Calculated properties

## single Cd atom on S-deficient freestanding monolayer 1H-TaS2, one S atom removed from the top surface, relaxed adsorption configuration, approached from below
rev-vdW-DF2 results
q_Bader(Cd): 0.29 e
Hirshfeld spin moment of Cd: 0.00 Bohr magnetons
net magnetic moment (spin): 0 Bohr magnetons
nearest-neighbor Cd–Ta distance: 3.04 angstrom

## Rh (Fm-3m), Cd_Rh at the unstable stacking fault along the 1/6[11-2] slip path on (111)
r²SCAN results
net atomic charge of Cd from Bader analysis, site nearest the fault plane: 0.45 e
nearest-neighbor distance of Cd on the site nearest the fault plane: 2.692 angstrom
Q_Bader(Cd), far from the fault: 0.46 e
Cd nearest-neighbour distance far from the fault plane: 2.732 angstrom
relaxation volume Ω_rel in the bulk-like region distant from the fault: 4.7 Å³

## ZnO (P63mc), Cd substituting for Zn at the I2 intrinsic stacking fault on (0001), net charge 0 e
r²SCAN results
net atomic charge of Cd from Bader analysis, site nearest the fault plane: 1.20 e
nearest-neighbor distance of Cd on the site nearest the fault plane: 2.161 angstrom
Q_Bader(Cd), far from the fault: 1.22 e
Cd nearest-neighbour distance far from the fault plane: 2.161 angstrom
relaxation volume Ω_rel in the bulk-like region distant from the fault: 7.5 Å³

## Cu (Fm-3m), cadmium at a substitutional copper site at the extrinsic stacking fault on the (111) plane
r²SCAN results
net atomic charge of Cd from Bader analysis, site nearest the fault plane: 0.19 e
nearest-neighbor distance of Cd on the site nearest the fault plane: 2.599 angstrom
Q_Bader(Cd), far from the fault: 0.19 e
Cd nearest-neighbour distance far from the fault plane: 2.598 angstrom
relaxation volume Ω_rel in the bulk-like region distant from the fault: 8.5 Å³

## interstitial Cd atom in fluorinated silicate glass (SiOF) containing 7% F, charge q = 0, average of all cells
r²SCAN results
remark: the glass is a bond-switching model
QTAIM charge of Cd at the start of migration: 0.13 e
total spin moment at the initial state (IS) of the hop: 0 Bohr magnetons
first-neighbor distance of Cd at the starting point of the migration path: 3.13 angstrom
glass strain energy at the initial minimum of the migration path: 0.02 eV